Simulation summary

r2SCAN shifted to the HSE06 gap gives Ga2Si2O7 in C2/m, no. 12 a refractive index at long wavelengths of 1.74, an electronic permittivity of 3.01, a refractive index at 589 nm of 1.75, a birefringence at long wavelengths of 0.055, a birefringence at 589 nm of 0.059 and a Abbe number of 66. r2SCAN+rVV10 shifted to the HSE06 gap gives ScSbS3 in P21/m, no. 11 a refractive index at long wavelengths of 2.92, an electronic permittivity of 8.50, a refractive index at 589 nm of 3.33, a birefringence at long wavelengths of 0.355, a birefringence at 589 nm of 0.534 and an onset of direct absorption at 1 per μm of 2.04 eV. r2SCAN shifted to the HSE06 gap gives Sr2CdZnO2S2 in P3m1 a refractive index at long wavelengths of 2.08, an electronic permittivity of 4.33, a refractive index at 589 nm of 2.16, a birefringence at long wavelengths of 0.090, a birefringence at 589 nm of 0.109 and a Abbe number of 18. r2SCAN shifted to the HSE06 gap predicts that Rb3Co2H9 in P63/mmc, no. 194 has a refractive index at long wavelengths of 1.67, an electronic permittivity of 2.79, a refractive index at 589 nm of 1.70, a birefringence at long wavelengths of 0.098, a birefringence at 589 nm of 0.110 and a Abbe number of 32. r2SCAN+U+rVV10 shifted to the HSE06 gap gives K3Mo2Br9 in P63/m, no. 176 a refractive index at long wavelengths of 1.94, an electronic permittivity of 3.75, a refractive index at 589 nm of 2.01, a birefringence at long wavelengths of 0.017, a birefringence at 589 nm of 0.021 and a Abbe number of 17. r2SCAN+rVV10 shifted to the HSE06 gap gives C2H7N4O5PZn in P21/c, no. 14 a refractive index at long wavelengths of 1.66, an electronic permittivity of 2.77, a refractive index at 589 nm of 1.68, a birefringence at long wavelengths of 0.115, a birefringence at 589 nm of 0.119 and a Abbe number of 53. r2SCAN+rVV10 shifted to the HSE06 gap predicts that NaYGe2Br8 in P-1, no. 2 has a refractive index at long wavelengths of 2.10, an electronic permittivity of 4.41, a refractive index at 589 nm of 2.20, a birefringence at long wavelengths of 0.095, a birefringence at 589 nm of 0.137 and a Abbe number of 14. r2SCAN+rVV10 shifted to the HSE06 gap predicts that hexagonal gallium telluride in P63/mmc, no. 194 has a refractive index at long wavelengths of 2.97, an electronic permittivity of 8.80, a refractive index at 589 nm of 3.34, a birefringence at long wavelengths of 0.121, a birefringence at 589 nm of 0.134 and an onset of direct absorption at 1 per μm of 1.98 eV. In the lab, GaTe (C2/m) shows an electronic permittivity of 6.2. r2SCAN shifted to the HSE06 gap gives YGaO3 in C2/c, no. 15 a refractive index at long wavelengths of 1.84, an electronic permittivity of 3.37, a refractive index at 589 nm of 1.86, a birefringence at long wavelengths of 0.052, a birefringence at 589 nm of 0.055 and a Abbe number of 46. r2SCAN shifted to the HSE06 gap predicts that Sr3WN4 in C2/c, no. 15 has a refractive index at long wavelengths of 2.20, an electronic permittivity of 4.85, a refractive index at 589 nm of 2.30, a birefringence at long wavelengths of 0.029, a birefringence at 589 nm of 0.033 and a Abbe number of 16. r2SCAN shifted to the HSE06 gap gives Li7N2H in R-3m, no. 166 a refractive index at long wavelengths of 2.10, an electronic permittivity of 4.40, a refractive index at 589 nm of 2.32, a birefringence at long wavelengths of 0.082, a birefringence at 589 nm of 0.027 and an onset of direct absorption at 1 per μm of 2.44 eV. r2SCAN shifted to the HSE06 gap predicts that Li2O2 in Immm has a refractive index at long wavelengths of 1.60, an electronic permittivity of 2.55, a refractive index at 589 nm of 1.61, a birefringence at long wavelengths of 0.295, a birefringence at 589 nm of 0.308 and a Abbe number of 61. r2SCAN shifted to the HSE06 gap gives Na4LiPu3O12 in Im-3m, no. 229 a refractive index at long wavelengths of 2.12, an electronic permittivity of 4.51, a refractive index at 589 nm of 2.29, an onset of direct absorption at 1 per μm of 2.63 eV, a computed onset above band gap of 0.36 eV and an onset of direct absorption at 10 per μm of 2.95 eV. r2SCAN+rVV10 shifted to the HSE06 gap gives RaSe2 in C2/c, no. 15 a refractive index at long wavelengths of 2.40, an electronic permittivity of 5.78, a refractive index at 589 nm of 2.92, a birefringence at long wavelengths of 0.691, a birefringence at 589 nm of 1.446 and an onset of direct absorption at 1 per μm of 2.02 eV. r2SCAN+U shifted to the HSE06 gap gives LaAgMgFeO6 in Pc a refractive index at long wavelengths of 2.88, an electronic permittivity of 8.28, a refractive index at 589 nm of 3.84, a birefringence at long wavelengths of 0.555, a birefringence at 589 nm of 1.343 and an onset of direct absorption at 1 per μm of 1.42 eV. r2SCAN+rVV10 shifted to the HSE06 gap predicts that RaMg2Bi2 in P-3m1 has a refractive index at long wavelengths of 3.32, an electronic permittivity of 11.0, a refractive index at 589 nm of 4.27, a birefringence at long wavelengths of 0.042, a birefringence at 589 nm of 0.401 and an onset of direct absorption at 1 per μm of 1.01 eV.